Simulation summary

| compound | symmetry | system | method | remark | result |
|---|---|---|---|---|---|
| BeLa3CrS7 | P63 | - | r²SCAN | not the ground state | maximum local spin moment 2.867 μB |
| K2NiPbN6O12 | Fm-3, cubic | neutral O vacancy (V(O)), 44 atoms per supercell, pure elements as reference | vdW-DF-cx | doubtful: it includes the strain energy of another functional's geometry | formation energy E_f 2.3 eV |
| Sr3Ga3N5 | P-1, triclinic | - | LDA | - | theoretical width of the largest electronic gap close to E_F 1.463 eV; theoretical occupied-unoccupied gap 1.463 eV |
| Pt6AuGa | P4/mmm | Hg substituting for Au, 1 in 4 | r2SCAN-L | doubtful: it includes the strain energy of another functional's geometry | substitution energy 0.0 eV |
| (100) CaBi2F8 surface | I4/mmm, tetragonal | 8.4 Å thick | WC | - | theoretical minimum direct band gap 4.517 eV |
| (11-20) ordered GaP0.5Sb0.5 surface | P3m1, trigonal | 10.2 Å thick | PBEsol | - | electron affinity χ 4.0 eV |
| NbTeI3 | P2/c, monoclinic | two-dimensional structure, 2 layers thick | LDA | - | IP 5.1 eV |
| hafnium oxide | P42/nmc, tetragonal | W dopant on a Hf site (W(Hf)), 25% W substitution | HSE06 | doubtful | average distance from the dopant site to its 4 nearest neighbors 2.026 Å |